Formula, System, Theory, Remark, E_min for He ions to deliver the threshold recoil [eV], E_min for Ne ions to deliver the threshold recoil [eV], E_min for Ar ions to deliver the threshold recoil [eV], E_min for Kr ions to deliver the threshold recoil [eV], E_min for Xe ions to deliver the threshold recoil [eV], Minimum electron kinetic energy needed to reach the recoil threshold [keV]
bare amorphous InGaZnO4 plus 3.4 HCl/nm², "recoil ejection of Cl from the surface, chlorine at a depth of 0.01 Å from the slab's highest atom, attached through 1 Cl–In bond, recoiling perpendicularly outward, 0 K, 1.16 nm² cell", r²SCAN molecular dynamics, "not checked against measurements; the fragment may still share charge with the slab where its flight was stopped; a learned potential made the glass; from the kinematics of one elastic head-on hit from behind, so not a sputtering threshold", 12.9, 5.09, 4.72, 5.63, 7.03, 71.1
SiO2(101) (α-cristobalite) with a surface F density of 4.9 nm⁻², "recoil ejection of Si from the surface, 1.63 nm² slab at 0 K, Si launched along the outward normal from 2.44 Å below the top atom, 4 bonds to substrate O", r²SCAN molecular dynamics, "not checked against measurements; it probably has to squeeze past another atom; from the kinematics of one elastic head-on hit from behind, so not a sputtering threshold", 70.8, 31.8, 31.9, 41.1, 53.2, 305
initially clean Cu(111) surface with H at a coverage of 9.1 × 10¹⁴ cm⁻², "recoil ejection of Cu from the surface, kick along the outward normal to Cu, 9 Cu-Cu and 2 Cu-H bonds to the surface, 0.93 Å below the highest atom, 0.66 nm² cell at 0 K", r²SCAN molecular dynamics, "this method missed its lab check on differences between elements' cohesive energies; it probably has to squeeze past another atom; from the kinematics of one elastic head-on hit from behind, so not a sputtering threshold", 23.4, 7.12, 5.50, 5.31, 5.93, 134
β-Si3N4(10-10) with 4.5 NH2 and 4.5 NH per nm², "recoil ejection of N from the surface, kick along the outward normal to the N atom, which has 3 N-Si bonds to the surface and lies 2.70 Å below the highest atom, 1.32 nm² cell at 0 K", r²SCAN molecular dynamics, "not checked against measurements; it passes close to another atom; from the kinematics of one elastic head-on hit from behind, so not a sputtering threshold", 24.8, 17.8, 22.3, 35.0, 49.3, 99.9
(2×1)-reconstructed Si0.5Ge0.5(100) surface with one H bonded to each dimer atom and 1.6 HCl per nm² added afterward, "recoil ejection of H from the surface, hydrogen at a depth of 0.49 Å from the slab's highest atom, attached through 1 H–Ge bond, recoiling perpendicularly outward, 0 K, 1.22 nm² cell", r²SCAN molecular dynamics, "not checked against measurements; from the kinematics of one elastic head-on hit from behind, so not a sputtering threshold", 5.03, 17.8, 33.7, 68.8, 107, 1.48
initially clean asymmetric-dimer Ge(100)-p(2×2) with Cl added to a coverage of 3.1 × 10¹⁴ atoms/cm², "recoil ejection of Cl from the surface, outermost Cl atom with 1 Cl-Ge bond to the surface, recoil along the outward surface normal, 1.28 nm² cell, 0 K", r²SCAN molecular dynamics, "this method missed its lab check on differences between elements' cohesive energies; from the kinematics of one elastic head-on hit from behind, so not a sputtering threshold", 10.8, 4.27, 3.96, 4.73, 5.90, 60.3
"initially bare MgO(100), then modified (O replaced by 2 F: 2.8 per nm²)", "recoil ejection of Mg from the surface, kick along the outward normal to the Mg atom, which has 4 Mg-F bonds to the surface and is outermost, 1.41 nm² cell at 0 K", r²SCAN molecular dynamics, "not checked against measurements; from the kinematics of one elastic head-on hit from behind, so not a sputtering threshold", 32.6, 15.9, 16.8, 22.7, 30.0, 152
"Si(111), with one Cl on each top Si atom", "recoil ejection of Cl from the surface, kick 50° from the outward normal at a random open azimuth to the Cl atom, which has 1 Cl-Si bond to the surface and is outermost, 1.15 nm² cell at 0 K", r²SCAN molecular dynamics, "this method missed its lab check on differences between elements' cohesive energies; from the kinematics of one elastic head-on hit from behind, so not a sputtering threshold", 16.5, 6.51, 6.04, 7.20, 8.99, 89.4
"initially bare W(110), then modified (added F: 4.7 per nm²)", "recoil ejection of W from the surface, kick along the outward normal to the W atom, which has 10 W-W and 1 W-F bonds to the surface and lies 1.59 Å below the highest atom, 0.85 nm² cell at 0 K", r²SCAN molecular dynamics, "this method missed its lab check on differences between elements' cohesive energies; the free atom's calculated spin isn't the real one's; it probably has to squeeze past another atom; from the kinematics of one elastic head-on hit from behind, so not a sputtering threshold", 133, 31.2, 19.0, 12.9, 11.5, 591